Computed values

We ran RPBE//r2SCAN+rVV10 on the reaction BH3(g) → BH2* + H* (dissociative adsorption) at two neighbouring atoms of a step's edge (bare C and bare C) on otherwise H-covered 4H-SiC(0001) with bilayer steps (2.62 nm² cell) (remark: not checked against measurements) and found that its adsorption energy before reaction (negative if bound) is -0.27 eV and its reaction energy (from the separated reactants to the product) is -3.81 eV.
We ran r²SCAN on an In atom (bonded to 6 O; to 5 O without the defect; 3.68 Å from the defect) at an O vacancy holding one H (charge -1; as H on metal; the missing O was bonded to 2 In and 2 Zn; nearest metals Zn at 2.0 Å, Zn at 2.1 Å, In at 2.1 Å, In at 2.3 Å and In at 3.7 Å) in amorphous In-Ga-Zn oxide (In:Ga:Zn = 5:1:6) (remark: such values missed their lab check, which had only other elements; a learned potential made the glass; metals trap two of the electrons, and in HSE06 such forms are almost never as stable as charge +1; includes a lasting rearrangement of the glass) and found that its quadrupole coupling C_Q of ¹¹⁵In is -299 MHz and its field-gradient asymmetry η is 0.54.
When TiF4 adsorbed on bare Ru(0001) (coverage 0.99 per nm², intact) is calculated with r2SCAN+rVV10, the deformation energy of the surface is 0.13 eV, the deformation energy of the adsorbate is 2.89 eV, the interaction energy of the deformed adsorbate and surface is -4.36 eV, the nonlocal dispersion term of the adsorption energy is -0.44 eV, the zero-point energy change on adsorption is 0.01 eV and the highest harmonic wavenumber of the adsorbate is 734 cm-1.
We ran G0W0 from r2SCAN + r2SCAN relaxation energies on the point defect Au_i in alpha-Si3N4 (#159) (remark: a lower state may be missing; spin-orbit coupling matters here, and is left out; less sure for a partly filled d or f shell; the host's gap may be too narrow; not converged with the cell's size; not checked against measurements) and found that its transition level above valence band (+1/0) is 3.85 eV and its transition level above valence band (0/-1) is 4.12 eV.
When the reaction Si-N + H2O → Si-OH + H-N of one molecule with one Si-N bond in Hf2Si2O5N2 with an amorphous structure (one typical 1.69 Å Si–N bond, bonded neighbours: 2 O and 2 N for the target Si, 3 Si for the outgoing N, whose back-bonds lie at 120° and 151° to the bond) is calculated with r2SCAN+rVV10 (remark: barely checked against measurements; a learned potential made the glass; other bonds change too; probably about 0.2 eV too low, to judge by coupled cluster on molecules; the search is unsure in glasses with a metal; the attacked bond doesn't fully break), the transition-state energy (relative to the free gas and the empty glass) is 1.49 eV.
When the gas-phase reaction Se(CF3)2 → Se(CF3) + CF3 is calculated with ωB97M(2)//PBE0-D3(BJ), the bond dissociation enthalpy at 298 K is 267.5 kJ/mol.
We ran PBE0-D3(BJ) on the gas-phase reaction Ga(iPr)3 → GaH(iPr)2 + propene (remark: the same calculation in ωB97M-V missed its lab check) and found that its activation enthalpy at 298 K (one step) is 130.1 kJ/mol and its activation entropy at 298 K and 1 bar (one step) is -10 J/(mol K).
We ran LAK on r2SCAN geometries on an O atom (bonded to 3 Ga at 1.84 to 1.92 Å) in amorphous 1:2:1 indium-gallium-zinc oxide (defect-free, melt-quenched sample 2) (remark: such values missed their lab check; a learned potential made the glass) and found that its quadrupole coupling C_Q of ¹⁷O is 3.96 MHz.